Substitutional Bi on the Al site at the maximum of the generalized stacking fault energy (GSFE) curve for 1/6[11-2] slip on the (111) plane in cubic aluminium (Al) in Fm-3m, no. 225 was studied in RPBE on r²SCAN geometries (remark: not checked against measurements), where its E_seg at the site nearest the fault plane, negative for binding equals -0.241 eV. the gas-phase dissociative electron attachment e⁻ + Ni(MeCp)H → NiH + MeCp⁻ was studied in ωB97M-V//ωB97X-D3(BJ) (remark: not checked against measurements), where its thermodynamic threshold energy at 0 K equals 1.04 eV. CN adsorbed on Al/Ir-terminated IrAl(110) was studied in r²SCAN+rVV10//rev-vdW-DF2 (remark: the same calculation in rev-vdW-DF2 missed its lab check), where its E_form (ref. CH4(g), NH3(g), H2(g)) equals 2.39 eV. gaseous IrCp(C2H4)(CO) (name: carbonyl(cyclopentadienyl)(ethylene)iridium) was studied in binary-encounter-Bethe (BEB) theory on Hartree-Fock orbitals with an ωB97M-V threshold (remark: not checked against measurements; Hartree-Fock's electronic state may differ from DFT's), where its total electron impact ionisation cross-section at 8 eV equals 0.0942 Å², its total electron impact ionisation cross-section at 10 eV equals 0.630 Å², its total electron impact ionisation cross-section at 12 eV equals 1.75 Å², its total electron impact ionisation cross-section at 15 eV equals 4.00 Å², its total electron impact ionisation cross-section at 20 eV equals 8.60 Å² and its total electron impact ionisation cross-section at 30 eV equals 16.0 Å².